- CuF5Zn [P21/c]: DFT (r2SCAN) d ln M/d ln V -0.25, bulk modulus B 48.7 GPa